Relaxed structures from a DFT study of B on Al's site at the As core of the 90° Shockley partial in AlAs (F-43m)

They can include metastable forms and reference structures, such as a clean host or a free molecule. Learned potentials proposed many of the starting structures, and made any amorphous part.

The defect in the dipole's cell (Al287As288B, charge -2), relaxed in r2SCAN:
576
Lattice="19.6482 -19.728 0.0167 22.0094 19.728 -0.0284 0 0 16.0645" pbc="T T T"
Al 22.728 -16.022 0.012
As 22.632 -13.559 0.009
Al 18.006 -12.731 0.009
As 10.985 -10.281 0.017
As 17.983 -10.266 0.009
As 24.897 -10.246 0.006
Al 20.308 -9.444 0.008
As 20.352 -6.983 0.011
As 27.225 -7 0.012
Al 22.675 -6.151 0.005
Al 8.61 -6.128 0.015
Al 15.719 -6.15 0.003
As 8.518 -3.67 0.018
As 15.856 -3.692 0.002
Al 3.811 -2.865 0.007
Al 18.221 -2.872 0.008
As 18.575 -0.428 0.003
As 25.418 -0.411 0.011
Al 1.105 0.416 0.01
Al 7.93 0.405 0.04
Al 20.896 0.421 -0.005
As 35.479 2.839 0.008
As 21.195 2.873 0.006
Al 23.531 3.702 0.004
Al 16.687 3.757 0.006
As 30.642 6.076 0.021
As 16.752 6.199 0.009
As 23.636 6.166 0.004
Al 32.975 6.947 -0.009
Al 19.05 7.002 0.003
Al 25.972 6.972 0.006
As 12.149 9.435 -0.011
As 26.001 9.442 -0.001
As 19.065 9.454 0.002
Al 14.453 10.229 0.02
Al 21.366 10.282 -0.006
Al 28.328 10.271 0.005
As 21.321 12.741 -0.016
As 28.299 12.74 -0.01
Al 16.715 13.49 -0.01
Al 23.628 13.564 -0.016
Al 18.88 16.828 -0.022
Al 31.815 -2.996 0.117
As 3.442 -0.416 0.071
Al 30.603 3.57 0.055
As 14.425 12.671 0.051
Al 13.974 0.619 0.258
As 32.396 -0.608 0.63
Al 11.649 0.609 1.366
As 34.707 -0.61 1.726
As 12.261 -3.577 1.863
Al 28.491 -2.922 1.943
As 10.966 2.936 1.926
As 16.982 -16.843 2.008
Al 19.29 -16.014 2.017
As 19.174 -13.555 2.016
As 26.064 -13.521 1.994
Al 14.471 -12.766 2.015
Al 21.485 -12.734 2.017
As 14.475 -10.28 2.013
As 21.453 -10.275 2.016
As 28.334 -10.27 2.002
Al 30.641 -9.489 2
Al 9.826 -9.408 2.028
Al 16.813 -9.448 2.018
Al 23.759 -9.442 2.018
As 30.619 -7.052 1.989
As 16.861 -6.978 2.024
As 23.79 -6.988 2.018
As 9.842 -6.911 2.021
Al 19.202 -6.159 2.02
Al 26.101 -6.175 2.014
Al 12.193 -6.063 1.954
As 5.03 -3.671 2.024
As 19.348 -3.698 2.024
As 26.188 -3.721 2.015
Al 35.094 -3.035 1.973
Al 21.698 -2.865 2.005
Al 14.707 -2.816 1.993
As 28.765 -0.467 1.956
As 21.968 -0.411 2.027
Al 17.543 0.407 2.043
Al 24.301 0.432 1.999
Al 39.356 0.433 1.979
As 4.225 2.871 2
As 17.766 2.867 2.015
As 24.681 2.877 2.016
Al 27.066 3.64 1.993
Al 34.183 3.578 2.002
Al 20.071 3.701 2.019
Al 6.487 3.759 1.966
Al 13.232 3.801 1.977
As 27.14 6.123 2.008
As 34.142 6.081 1.995
As 13.291 6.238 2.01
As 20.177 6.162 2.014
Al 29.485 6.941 2.03
Al 8.713 7.019 1.962
Al 15.602 6.99 2.016
Al 22.489 6.995 2.012
As 15.608 9.433 2.024
As 29.514 9.436 2.012
As 22.521 9.459 2.006
Al 17.905 10.252 2.012
Al 24.841 10.282 2.006
As 17.866 12.703 2.006
As 24.81 12.749 1.997
Al 20.155 13.544 1.997
Al 27.131 13.591 2
As 20.041 16 1.983
Al 22.326 16.844 1.982
As 22.018 19.301 1.992
Al 32.916 -6.29 2.091
Al 7.357 -2.792 2.06
As 15.266 -0.419 2.072
Al 4.646 0.424 2.056
As 31.75 2.766 2.119
As 32.822 -3.858 2.166
As 7.026 -0.342 2.182
Al 31.021 0.39 2.388
As 11.793 -0.386 3.682
Al 35.736 0.408 3.826
Al 11.205 -2.76 3.933
As 38.125 -0.422 3.904
Al 27.696 0.394 3.943
As 20.444 -16.852 4.024
Al 22.743 -16.023 4.029
As 15.675 -13.567 4.019
As 22.629 -13.566 4.025
Al 18.002 -12.741 4.022
Al 24.927 -12.739 4.019
As 10.99 -10.276 4.031
As 17.98 -10.277 4.023
As 24.884 -10.288 4.023
Al 20.303 -9.454 4.024
Al 27.187 -9.487 4.015
Al 13.316 -9.403 4.014
As 27.183 -7.052 4.024
As 20.346 -6.994 4.026
As 13.34 -6.911 3.996
Al 29.496 -6.322 4.019
Al 22.664 -6.16 4.025
Al 15.702 -6.123 4.031
Al 8.685 -6.01 4.033
As 29.465 -3.908 3.974
As 36.252 -3.768 4.005
As 15.81 -3.656 4.043
As 22.791 -3.703 4.027
As 8.715 -3.492 4.04
Al 3.792 -2.876 4.025
Al 18.199 -2.856 4.033
Al 25.11 -2.875 4.023
As 3.454 -0.422 4.022
As 25.382 -0.42 4.015
Al 1.136 0.422 4.005
Al 14.09 0.395 4.048
As 28.208 2.828 4.043
As 14.32 2.87 3.974
As 21.205 2.874 4.028
As 35.451 2.855 3.985
As 7.561 3.017 4.001
Al 16.622 3.685 4.015
Al 23.537 3.711 4.022
Al 37.789 3.696 3.977
Al 9.862 3.791 3.955
As 16.72 6.144 4.021
As 9.854 6.236 3.965
As 23.647 6.176 4.02
Al 12.149 7.034 4.009
Al 19.025 6.969 4.021
Al 25.984 6.985 4.013
Al 32.985 6.957 4.01
As 19.052 9.426 4.017
As 12.136 9.473 4.012
As 26.024 9.464 4.01
Al 14.456 10.217 4.034
Al 21.355 10.264 4.015
Al 28.354 10.315 4.012
As 21.315 12.724 4.006
As 28.361 12.805 4.003
Al 16.709 13.506 4.012
Al 23.621 13.551 4.004
As 23.498 16.01 3.994
Al 18.857 16.848 3.965
As 18.557 -0.411 4.102
Al 20.892 0.42 4.063
Al 30.62 3.613 4.119
As 30.644 6.104 4.065
As 14.435 12.65 4.058
Al 31.686 -3.051 4.202
Al 8.045 0.617 4.276
As 31.176 -0.63 4.714
Al 10.366 0.607 5.388
As 28.903 -0.619 5.816
As 34.834 -0.481 5.862
Al 39.295 0.415 5.931
As 10.976 2.943 5.943
As 16.954 -16.855 6.018
Al 19.273 -16.028 6.029
As 19.163 -13.566 6.033
As 26.06 -13.521 6.043
Al 14.51 -12.726 6.028
Al 21.477 -12.744 6.034
As 14.493 -10.252 6.019
As 21.444 -10.283 6.035
As 28.334 -10.27 6.026
Al 23.751 -9.454 6.03
Al 30.642 -9.485 6.048
Al 9.83 -9.404 6.039
Al 16.827 -9.44 6.031
As 16.873 -6.976 6.028
As 23.777 -7.001 6.036
As 9.843 -6.909 6.038
Al 19.211 -6.16 6.035
Al 26.09 -6.207 6.037
Al 12.193 -6.061 6.025
As 26.165 -3.757 6.038
As 5.008 -3.705 6.025
As 19.35 -3.702 6.035
As 12.255 -3.572 6.028
Al 28.479 -3.038 6.019
Al 21.691 -2.865 6.043
Al 35.108 -2.945 6.006
Al 7.322 -2.81 6.032
Al 24.354 0.435 6.043
As 4.216 2.876 6.029
As 17.743 2.865 6.032
As 24.678 2.886 6.036
Al 13.261 3.742 5.988
Al 20.062 3.691 6.033
Al 27.038 3.691 6.032
Al 34.271 3.688 6.03
Al 6.487 3.758 6.035
As 13.279 6.198 6.009
As 20.172 6.155 6.031
As 27.134 6.16 6.033
As 34.196 6.159 6.015
Al 8.713 7.014 5.987
Al 15.589 6.972 6.028
Al 22.488 6.985 6.03
Al 29.475 6.985 6.049
As 15.603 9.416 6.038
As 22.518 9.448 6.024
As 29.51 9.466 6.027
Al 17.9 10.242 6.022
Al 24.84 10.263 6.022
As 17.866 12.693 6.012
As 24.802 12.729 6.012
Al 20.148 13.554 6.006
Al 27.12 13.566 6.008
As 20.019 16.016 5.983
Al 22.312 16.853 5.993
As 22.004 19.314 5.972
As 30.629 -7.05 6.056
Al 32.936 -6.298 6.082
As 32.89 -3.865 6.134
Al 14.674 -2.794 6.074
As 6.752 -0.41 6.108
As 22.032 -0.417 6.052
Al 4.479 0.414 6.069
Al 17.372 0.417 6.096
As 31.942 2.83 6.127
As 14.986 -0.346 6.199
Al 32.605 0.437 6.367
As 10.222 -0.404 7.687
Al 10.84 -2.784 7.941
Al 35.948 0.38 7.854
As 20.428 -16.855 8.042
Al 22.726 -16.023 8.047
As 15.678 -13.561 8.04
As 22.63 -13.56 8.044
Al 18.003 -12.736 8.044
Al 24.919 -12.695 8.037
As 17.981 -10.269 8.043
As 24.896 -10.247 8.04
Al 13.327 -9.428 8.034
Al 20.305 -9.447 8.045
Al 27.206 -9.444 8.034
As 13.373 -6.952 8.012
As 20.35 -6.984 8.049
As 27.229 -6.994 8.047
Al 15.726 -6.146 8.04
As 36.251 -3.793 8.009
As 15.867 -3.689 8.04
Al 3.807 -2.865 8.04
As 18.59 -0.425 8.046
As 25.569 -0.416 7.984
As 38.262 -0.436 7.968
Al 1.093 0.414 8.047
Al 20.916 0.417 8.049
Al 27.962 0.401 7.984
As 28.249 2.849 8.016
As 35.467 2.824 8.02
As 7.626 2.882 8.016
As 21.202 2.873 8.045
As 14.399 3.022 8.021
Al 37.787 3.698 8.011
Al 9.88 3.775 7.958
Al 16.685 3.762 8.039
As 30.65 6.126 8.048
As 9.849 6.219 7.991
As 16.75 6.203 8.041
As 23.64 6.166 8.043
Al 12.15 7.008 8.022
Al 19.048 7.006 8.037
Al 32.99 6.969 8.029
As 26.004 9.435 8.038
As 12.136 9.452 8.042
As 19.061 9.458 8.035
Al 14.452 10.21 8.047
Al 21.363 10.284 8.029
Al 28.329 10.272 8.042
As 21.317 12.744 8.019
As 28.3 12.741 8.025
Al 16.708 13.491 8.015
Al 23.626 13.564 8.017
As 23.505 16.024 8.003
Al 18.86 16.828 7.999
As 10.992 -10.265 8.051
Al 22.673 -6.154 8.05
Al 29.537 -6.195 8.071
Al 8.612 -6.127 8.05
As 8.519 -3.669 8.052
As 22.815 -3.693 8.054
As 29.584 -3.739 8.102
Al 18.235 -2.869 8.056
Al 25.146 -2.861 8.055
As 3.434 -0.417 8.105
Al 7.931 0.405 8.075
Al 30.639 3.642 8.093
Al 23.538 3.704 8.05
Al 25.978 6.964 8.055
As 14.427 12.644 8.07
Al 31.909 -3.021 8.202
Al 13.971 0.622 8.292
As 32.468 -0.615 8.586
Al 11.648 0.611 9.4
As 34.767 -0.62 9.735
As 12.262 -3.576 9.896
As 16.967 -16.85 10.042
As 26.063 -13.517 10.03
As 14.48 -10.279 10.047
As 28.331 -10.263 10.041
Al 12.194 -6.062 9.988
Al 35.092 -3.048 10.034
Al 14.708 -2.815 10.026
Al 24.427 0.412 10.029
Al 39.302 0.42 10.011
As 4.225 2.872 10.034
As 10.965 2.938 9.959
As 17.766 2.872 10.047
As 24.709 2.867 10.047
Al 34.176 3.572 10.033
Al 6.486 3.762 10
Al 13.23 3.803 10.008
As 34.151 6.079 10.025
As 13.291 6.239 10.041
As 20.177 6.166 10.046
Al 8.711 7.025 9.998
Al 15.601 6.993 10.05
Al 22.49 6.996 10.048
As 29.516 9.438 10.049
As 22.52 9.46 10.039
Al 17.901 10.26 10.044
Al 24.841 10.282 10.041
As 17.857 12.712 10.038
As 24.808 12.749 10.03
Al 20.146 13.552 10.028
Al 27.13 13.59 10.034
As 20.025 16.008 10.01
Al 22.312 16.848 10.01
As 21.982 19.303 10.016
Al 19.277 -16.019 10.05
As 19.171 -13.558 10.05
Al 14.474 -12.766 10.051
Al 21.483 -12.733 10.051
As 21.457 -10.272 10.051
Al 30.631 -9.469 10.068
Al 9.829 -9.407 10.066
Al 16.817 -9.446 10.054
Al 23.765 -9.435 10.053
As 16.869 -6.975 10.061
As 23.805 -6.98 10.056
As 30.607 -7.028 10.1
As 9.843 -6.91 10.056
Al 32.927 -6.329 10.112
Al 19.211 -6.155 10.061
Al 26.117 -6.159 10.06
As 5.028 -3.672 10.056
As 19.369 -3.693 10.074
As 26.232 -3.705 10.065
Al 21.726 -2.859 10.079
Al 7.354 -2.792 10.093
As 28.866 -0.455 10.053
As 15.267 -0.417 10.102
As 22.055 -0.409 10.051
Al 4.641 0.424 10.089
Al 17.543 0.41 10.076
As 31.754 2.806 10.12
Al 27.095 3.617 10.085
Al 20.072 3.705 10.052
As 27.154 6.108 10.058
Al 29.492 6.944 10.078
As 15.606 9.435 10.06
As 32.851 -3.929 10.225
Al 28.546 -2.9 10.169
As 7.022 -0.342 10.215
Al 31.146 0.401 10.347
As 11.792 -0.387 11.713
Al 35.635 0.351 11.906
Al 13.315 -9.407 12.047
As 13.341 -6.913 12.028
Al 11.202 -2.76 11.964
As 3.44 -0.421 12.05
As 38.092 -0.417 11.956
Al 1.117 0.421 12.031
As 35.421 2.82 12.021
As 14.32 2.869 12.002
As 7.562 3.017 12.033
Al 16.62 3.689 12.046
Al 37.759 3.671 12.014
Al 9.862 3.791 11.988
As 9.855 6.237 11.998
As 23.651 6.169 12.049
Al 32.988 6.942 12.046
Al 12.151 7.029 12.043
As 19.049 9.431 12.047
As 26.025 9.461 12.043
Al 21.352 10.269 12.046
Al 28.355 10.311 12.049
As 21.309 12.729 12.035
As 28.36 12.802 12.036
Al 23.616 13.555 12.034
As 23.492 16.014 12.02
Al 18.857 16.866 12.005
As 20.441 -16.85 12.055
Al 22.741 -16.018 12.061
As 15.669 -13.583 12.053
As 22.634 -13.558 12.058
Al 17.995 -12.747 12.056
Al 24.932 -12.723 12.054
As 10.992 -10.286 12.065
As 17.985 -10.28 12.057
As 24.9 -10.267 12.057
Al 27.202 -9.451 12.054
Al 20.309 -9.449 12.059
As 20.365 -6.987 12.062
As 27.216 -7.008 12.067
Al 29.499 -6.161 12.12
Al 15.702 -6.123 12.064
Al 22.688 -6.146 12.069
Al 8.684 -6.011 12.066
As 36.259 -3.76 12.062
As 15.81 -3.655 12.075
As 22.87 -3.692 12.086
As 8.713 -3.493 12.071
Al 3.786 -2.874 12.055
Al 18.199 -2.853 12.066
Al 25.218 -2.858 12.114
As 18.575 -0.409 12.121
As 25.487 -0.414 12.061
Al 14.088 0.395 12.077
Al 20.919 0.42 12.071
As 28.242 2.754 12.119
As 21.211 2.875 12.054
Al 23.548 3.7 12.053
As 16.719 6.148 12.055
As 30.651 6.085 12.101
Al 19.023 6.974 12.052
Al 25.988 6.981 12.051
As 12.145 9.465 12.051
Al 14.46 10.222 12.076
As 14.436 12.651 12.103
Al 16.705 13.517 12.052
Al 31.768 -2.937 12.222
As 32.256 -0.606 12.162
Al 27.88 0.257 12.202
Al 30.626 3.584 12.161
As 29.448 -3.705 12.327
Al 8.045 0.617 12.307
Al 10.365 0.607 13.419
Al 39.287 0.41 13.964
As 10.977 2.941 13.974
Al 13.264 3.734 14.019
As 13.286 6.187 14.038
Al 8.715 7.019 14.017
Al 24.837 10.268 14.05
As 17.868 12.694 14.047
As 24.799 12.733 14.04
Al 20.149 13.557 14.04
Al 27.119 13.567 14.038
As 20.026 16.018 14.017
Al 22.315 16.856 14.026
As 22.003 19.316 14.008
As 16.95 -16.856 14.052
Al 19.268 -16.026 14.06
As 19.17 -13.56 14.065
As 26.063 -13.517 14.074
Al 14.498 -12.741 14.059
Al 21.484 -12.73 14.066
As 14.489 -10.264 14.05
As 21.465 -10.265 14.067
As 28.34 -10.265 14.057
Al 30.646 -9.478 14.075
Al 9.828 -9.412 14.07
Al 16.824 -9.444 14.061
Al 23.776 -9.416 14.062
As 16.873 -6.98 14.058
As 23.835 -6.953 14.071
As 30.642 -7.046 14.086
As 9.841 -6.915 14.069
Al 32.938 -6.26 14.124
Al 19.211 -6.16 14.064
Al 12.19 -6.064 14.056
Al 26.156 -6.104 14.073
As 5.006 -3.704 14.053
As 19.354 -3.703 14.061
As 12.251 -3.575 14.058
As 26.464 -3.64 14.091
Al 21.699 -2.866 14.064
B 28.502 -2.915 14.097
Al 35.127 -2.91 14.07
Al 7.319 -2.81 14.062
Al 14.667 -2.794 14.101
As 28.968 -0.844 14.106
As 34.901 -0.456 14.056
As 6.749 -0.41 14.137
As 22.026 -0.418 14.068
Al 4.476 0.415 14.094
Al 17.375 0.418 14.113
Al 24.354 0.421 14.054
As 4.216 2.878 14.058
As 17.742 2.865 14.059
As 24.683 2.877 14.065
Al 34.243 3.641 14.067
Al 20.061 3.691 14.057
Al 27.054 3.67 14.071
Al 6.487 3.761 14.066
As 27.136 6.145 14.065
As 34.186 6.125 14.052
As 20.171 6.155 14.058
Al 15.591 6.976 14.064
Al 22.487 6.984 14.055
Al 29.478 6.963 14.084
As 15.606 9.421 14.079
As 22.517 9.448 14.051
As 29.511 9.451 14.062
Al 17.903 10.245 14.055
As 32.91 -3.833 14.177
As 14.987 -0.346 14.224
As 31.916 2.765 14.168
Al 32.52 0.337 14.325
As 10.221 -0.404 15.718
As 29.467 -3.684 15.88
Al 27.797 0.275 15.91
As 13.367 -6.959 16.042
As 36.278 -3.797 16.048
Al 25.176 -2.858 16.036
Al 10.838 -2.785 15.972
As 38.306 -0.435 16.036
Al 36.01 0.408 15.983
As 28.216 2.761 16.042
As 7.626 2.881 16.046
Al 37.793 3.71 16.046
Al 9.881 3.773 15.988
As 9.852 6.217 16.019
Al 12.157 6.996 16.047
As 23.51 16.024 16.035
As 20.43 -16.854 16.07
As 15.681 -13.554 16.072
Al 24.92 -12.694 16.067
Al 13.32 -9.437 16.062
Al 27.207 -9.446 16.063
Al 29.511 -6.155 16.051
As 22.838 -3.697 16.059
As 14.4 3.019 16.054
